HfO2 [Pca21], Ti on Hf's site next to Y on Hf's site, charge 0, spin 1/2, about C1 symmetry, nucleus: Ti with 7 O at 1.88 to 2.29 Å, part of the defect, 2.15 Å from the atom with the most spin
functional: HSE06
remark: transition-metal guests' couplings missed their lab check; a lower, rearranged state exists; much of the isotropic part may be the PAW potential's error; the electron may be partly the host's own; the orbital term is left out, and may be large
⁴⁷Ti Fermi contact term a_iso: 3.49 MHz

pre-reactive complex of the abstraction Nb(CH3)3Cl2 + SiCl3 → Nb(CH3)3Cl + SiCl4 in the gas phase, doublet state
functional: r2SCAN-D4//ωB97X-D3(BJ)
remark: not checked against measurements
298 K enthalpy referenced to the isolated reactants: -11.1 kJ/mol

Pt(111): NHNH* → 2 NH*
functional: r2SCAN+rVV10//rev-vdW-DF2
remark: the same calculation in rev-vdW-DF2 missed its lab check
forward barrier Ea,fwd, referenced to the adsorbed reactant: 1.43 eV
apparent activation energy relative to the gas-phase reactant: -0.54 eV

N2 on the (0001) surface of ruthenium precovered with 5.9 chlorine atoms per nm², supercell area of 1.02 nm²
functional: rev-vdW-DF2
net Bader charge of the adsorbate: -0.20 e
adsorption-induced work function change: 0.14 eV
ω_max of the adsorbate (harmonic): 2145 1/cm

the reaction Al(CH3CH(CH2)CH3)2(Cp)* → Al(CH3CH(CH2)CH3)(Cp)* + CH3CH(CH2)CH3* on Al-terminated Ni2Al3(10-11)
functional: rev-vdW-DF2
length of the breaking Al-C bond in the transition state: 2.71 angstrom
TS imaginary mode frequency with a frozen slab (absolute value): 76 1/cm
net Bader charge of the adsorbate at the transition state: -1.98 e
change in forward activation energy on including zero-point energy: 0.01 eV

GaN, Fe incorporated on the Ga sublattice neighboring interstitial Be, charge +1, Cs symmetry, local vibrational mode: the 2nd highest of 7
functional: r2SCAN
remark: may lie within the host's longitudinal optical band
fraction of the mode's kinetic energy localized on the defect's Be atom: 0.29
fractional contribution to the mode's kinetic energy from the larger contributor of 2 nitrogen atoms 1.64 Å from the defect's beryllium: 0.25
fractional contribution to the mode's kinetic energy from the smaller contributor of 2 nitrogen atoms 1.64 Å from the defect's beryllium: 0.24
inclination to the c axis of the motion of the beryllium atom in the defect: 85 °

AlN, B incorporated on the Al sublattice neighboring a native N interstitial, charge +2, spin 1/2, about Cs symmetry, nucleus: Al with 4 N at 1.85 to 2.09 Å, 2.98 Å from the atom with the most spin, mean of 2 alike
functional: HSE06
remark: the isotropic part lacks core polarization
smallest-magnitude principal value of the ²⁷Al hyperfine tensor: 24.4 MHz
intermediate-magnitude principal value of the ²⁷Al hyperfine tensor: 24.7 MHz
largest-magnitude principal value of the ²⁷Al hyperfine tensor: 37.4 MHz

Si_Al defect near the interface between amorphous Al2O3 and the amorphous SiO2 beneath it, 1.7 Å into the amorphous Al2O3 from interface 2, at a site bonded to 4 O, Fermi level at the VBM of amorphous Al2O3, against Si and fcc Al
functional: HISS
remark: one site in one model; a hybrid's energy for a metal is a doubtful reference; not checked against measurements
E_f (q = 0): 3.36 eV

gas-phase reaction WO2(CH3O)Cl + CH3OH → WO2(CH3O)2 + HCl
functional: ωB97X-D3(BJ)
new W–O bond length in the first product: 1.86 angstrom
Mayer bond index for the W-O bond formed in the first product: 1.05
W Hirshfeld charge (first product): 0.89 e
new H–Cl bond length in the second product: 1.28 angstrom
Mayer bond order (MBO) of the newly formed H–Cl bond in the second product: 0.99

GaAs [F-43m, #216], beryllium interstitial at the Ga-core 30-degree Shockley partial, Burgers vector 1/6⟨112⟩, line along ⟨110⟩, glide plane (111), core structure: glide set, with its core atoms paired along the line, one defect per 16.0 Å of line
functional: r2SCAN
shortest bond length of Be at the dislocation core in the +2 charge state: 2.19 angstrom
Loewdin partial charge of the beryllium atom at the dislocation core, for overall defect charge +2: 1.34 e
lowest-energy site to core center distance (q = +2): 0.8 angstrom
ΔV/V (Voronoi) of its most favorable site in the clean core (q = +2): 1.5 %

Rh(111) (clean), band of the rock of CH3 bonded to Si (the higher in wavenumber of 2 such; 3 modes per cell) at the reacting site after the step SiMe3(NMe2) → SiMe3* + NMe2*, 1.0 nm² surface cell
functional: r2SCAN+rVV10
remark: such values missed their lab check in r2SCAN+rVV10; the product may have lower forms
intensity-weighted mean harmonic frequency: 815 1/cm
harmonic wavenumber with deuterium substituted for hydrogen: 670 1/cm

beta-Si3N4 (0001) (clean surface), C atom (bonded to H and 2 C; C-C 1.38 to 1.42 Å) of intact adsorbed HfCp(NMe2)3, adsorbed at a surface density of 0.67 × 10¹⁴ per cm²
functional: PBEsol ΔSCF on r2SCAN+rVV10 geometries
remark: not checked against measurements; the surface is metastable, as it has a lower form; partly dissociated, with a bond stretched by over 18%; at best metastable, as a reacted form is lower; less sure, as electrons probably drifted into a level that the hole pulls down
ΔEB(C 1s) vs. C bonded to H, 2 C and Hf in HfCp(NMe2)3(g): 0.43 eV

2H-WS2 [P6_3/mmc, #194], interstitial Mn
functional: HSE06
r_min(Mn–S), charge state q = 0: 2.22 angstrom

monoclinic ZrO2, Ir incorporated on the Zr sublattice, charge 0, spin 1/2, about C1 symmetry, nucleus: Zr with 7 O at 2.05 to 2.26 Å, 3.2 Å from the atom with the most spin
functional: HSE06
remark: hardly checked against measurements for such a metal; the isotropic part lacks core polarization
Zr-91 spin-dipolar hyperfine constant A_dip (A∥ = A_iso + 2A_dip): -1.42 MHz

Li substituting for Ru in amorphous Ru80P20, site-averaged
functional: RPBE on r2SCAN geometries
remark: the same calculation in r2SCAN missed its lab check; a learned potential made the glass; only 2 sites gave a value; sites were chosen for an easy hop of the host's atom
vacancy-hop activation energy relative to Ru self-diffusion (migration barrier difference minus binding energy): -0.81 eV

LaF3 (0001), ligand transfer F* + TiBr4 → Br* + TiFBr3, which hands Br to a top La atom (originally bonded to 9 F), 1.33 nm² supercell
functional: rev-vdW-DF2//r2SCAN+rVV10
remark: not checked against measurements
E_ads before reaction (negative = bound): -0.95 eV